Computed values

DD-r2SCAN gives the gallium–chromium complex (Ga_Si–Cr_i) in Si (lowest-energy configuration for each charge state) a relaxation volume (charge +1, Fermi level at the valence band top) of 10.4 Å³, a relaxation volume (charge +1, Fermi level at the conduction band bottom) of 7.7 Å³, a slope of the formation energy with tensile biaxial strain in the (001) plane (charge +1, Fermi level at the valence band top, minimum over orientations) of -101 meV/%, a slope of the formation energy with tensile biaxial strain in the (001) plane (charge +1, Fermi level at the valence band top, maximum over orientations) of -42 meV/%, a slope of the formation energy with tensile strain under uniaxial stress along [110] (charge +1, Fermi level at the valence band top, minimum over orientations) of -54 meV/% and a slope of the formation energy with tensile strain under uniaxial stress along [110] (charge +1, Fermi level at the valence band top, maximum over orientations) of -4 meV/%.
r2SCAN meta-GGA gives In on Ga's site next to a vacancy of O in β-Ga2O3 (C2/m) (in its lowest form at each charge) (remark: the pair may not be bound; not checked against measurements) a relaxation volume (charge +2, Fermi level at the valence band top) of 11.7 Å³, a relaxation volume (charge +2, Fermi level at the conduction band bottom) of 26.2 Å³, a slope of the formation energy with tensile biaxial strain in the (001) plane (charge +2, Fermi level at the valence band top) of -142 meV/% and a slope of the formation energy with tensile strain under uniaxial stress along [100] (charge +2, Fermi level at the valence band top) of 21 meV/%.
r2SCAN meta-GGA predicts that a chromium interstitial in wurtzite BeO (P6_3mc, No. 186) (at the lowest point of the migration energy curve) (remark: a rival form or path lies close; not checked against measurements) has a relaxation volume (charge +3, Fermi level at the valence band top) of 19.1 Å³ and a relaxation volume (charge +3, Fermi level at the conduction band bottom) of 42.8 Å³.
r2SCAN meta-GGA predicts that the carbon–zinc complex (C_N–Zn_Al) in AlN (lowest-energy configuration for each charge state) (remark: not checked against measurements) has a relaxation volume (charge -1, Fermi level at the valence band top) of 7.2 Å³, a relaxation volume (charge -1, Fermi level at the conduction band bottom) of 0.4 Å³, a slope of the formation energy with tensile biaxial strain in the (001) plane (charge -1, Fermi level at the valence band top) of -309 meV/% and a slope of the formation energy with tensile strain under uniaxial stress along [100] (charge -1, Fermi level at the valence band top) of -110 meV/%.
r2SCAN meta-GGA predicts that S migration by the interstitial mechanism in VSi2 (P6222) (on the way S takes a site of Si and pushes that atom out, at the highest saddle for diffusion within the (001) plane, S next to 2 V and 6 Si) (remark: rough, from a coarse k-mesh) has a relaxation volume of 24.6 Å³.
r2SCAN meta-GGA gives C interstitial at the C-core 90° basal Shockley partial dislocation in SiC (P6_3mc, No. 186) (4H polytype, Burgers vector 1/3⟨1-100⟩, line along ⟨11-20⟩, glide plane (0001), core structure: glide set, with the single-period reconstruction, one defect per 12.3 Å of line) a relaxation volume (in the bulk, charge 0) of 13.3 Å³.
r2SCAN meta-GGA gives Hf on Al's site next to Si on Al's site in α-Al2O3 (R-3c) (in its lowest form at each charge) (remark: the pair may not be bound; not checked against measurements) a relaxation volume (charge +2, Fermi level at the valence band top) of 8.8 Å³, a relaxation volume (charge +2, Fermi level at the conduction band bottom) of 24.7 Å³, a slope of the formation energy with tensile biaxial strain in the (001) plane (charge +2, Fermi level at the valence band top) of -72 meV/%, a slope of the formation energy with tensile strain under uniaxial stress along [100] (charge +2, Fermi level at the valence band top, minimum over orientations) of -43 meV/% and a slope of the formation energy with tensile strain under uniaxial stress along [100] (charge +2, Fermi level at the valence band top, maximum over orientations) of -12 meV/%.
HSE06 hybrid DFT gives the antimony–hydrogen complex (Sb_Ge–H_i) in Ge (lowest-energy configuration for each charge state) a relaxation volume (charge 0) of 14.9 Å³, a slope of the formation energy with tensile biaxial strain in the (001) plane (charge 0) of -88 meV/%, a slope of the formation energy with tensile strain under uniaxial stress along [110] (charge 0, minimum over orientations) of -53 meV/% and a slope of the formation energy with tensile strain under uniaxial stress along [110] (charge 0, maximum over orientations) of -33 meV/%.
HSE06 hybrid DFT gives a germanium atom occupying a cadmium lattice site in CdTe (lowest-energy configuration for each charge state) (remark: not checked against measurements) a relaxation volume (charge +1, Fermi level at the valence band top) of 3.4 Å³, a relaxation volume (charge +1, Fermi level at the conduction band bottom) of 17.2 Å³, a slope of the formation energy with tensile biaxial strain in the (001) plane (charge +1, Fermi level at the valence band top) of -6 meV/% and a slope of the formation energy with tensile strain under uniaxial stress along [110] (charge +1, Fermi level at the valence band top) of -3 meV/%.
r2SCAN meta-GGA predicts that a palladium interstitial in anatase (TiO2) (at the lowest point of the migration energy curve) (remark: not checked against measurements) has a relaxation volume (charge +2, Fermi level at the valence band top) of 10.0 Å³ and a relaxation volume (charge +2, Fermi level at the conduction band bottom) of 8.9 Å³.
DD-r2SCAN predicts that Os on Sn's site in rutile SnO2 (P42/mnm) (in its lowest form at each charge) (remark: not checked against measurements) has a relaxation volume (charge +2, Fermi level at the valence band top) of -5.0 Å³, a relaxation volume (charge +2, Fermi level at the conduction band bottom) of 12.2 Å³, a slope of the formation energy with tensile biaxial strain in the (001) plane (charge +2, Fermi level at the valence band top) of 147 meV/% and a slope of the formation energy with tensile strain under uniaxial stress along [100] (charge +2, Fermi level at the valence band top) of 29 meV/%.
r2SCAN meta-GGA predicts that phosphorus trapped by the tantalum vacancy in TaN (P-6m2, No. 187) (P coordinated by 2 N) (remark: rough, from a coarse k-mesh) has a relaxation volume of 0.4 Å³.
r2SCAN meta-GGA gives phosphorus diffusing interstitially in Al (Fm-3m, No. 225) (at the top of the highest barrier on the 3D diffusion pathway, 4 Al neighboring P) (remark: rough, from a coarse k-mesh) a relaxation volume of 28.9 Å³.
r2SCAN meta-GGA gives Zn on Ga's site next to a vacancy of P in zinc-blende GaP (F-43m) (in its lowest form at each charge) (remark: not checked against measurements) a relaxation volume (charge -1, Fermi level at the valence band top) of -13.0 Å³, a relaxation volume (charge -1, Fermi level at the conduction band bottom) of -9.9 Å³, a slope of the formation energy with tensile biaxial strain in the (001) plane (charge -1, Fermi level at the valence band top, minimum over orientations) of 48 meV/%, a slope of the formation energy with tensile biaxial strain in the (001) plane (charge -1, Fermi level at the valence band top, maximum over orientations) of 150 meV/%, a slope of the formation energy with tensile strain under uniaxial stress along [110] (charge -1, Fermi level at the valence band top, minimum over orientations) of 12 meV/% and a slope of the formation energy with tensile strain under uniaxial stress along [110] (charge -1, Fermi level at the valence band top, maximum over orientations) of 128 meV/%.
HSE06 hybrid DFT gives the oxygen–vacancy complex (O_F–V_F) in CaF2 (Fm-3m, No. 225) (lowest-energy configuration for each charge state) (remark: not checked against measurements) a relaxation volume (charge 0) of 1.2 Å³, a slope of the formation energy with tensile biaxial strain in the (001) plane (charge 0, minimum over orientations) of -20 meV/%, a slope of the formation energy with tensile biaxial strain in the (001) plane (charge 0, maximum over orientations) of -4 meV/%, a slope of the formation energy with tensile strain under uniaxial stress along [110] (charge 0, minimum over orientations) of -5 meV/% and a slope of the formation energy with tensile strain under uniaxial stress along [110] (charge 0, maximum over orientations) of -1 meV/%.
HSEsol predicts that In on Hf's site next to a vacancy of O in monoclinic HfO2 (P21/c) (in its lowest form at each charge) (remark: not checked against measurements) has a relaxation volume (charge -1, Fermi level at the valence band top) of 1.7 Å³, a relaxation volume (charge -1, Fermi level at the conduction band bottom) of -0.1 Å³, a slope of the formation energy with tensile biaxial strain in the (001) plane (charge -1, Fermi level at the valence band top) of 4 meV/% and a slope of the formation energy with tensile strain under uniaxial stress along [100] (charge -1, Fermi level at the valence band top) of -21 meV/%.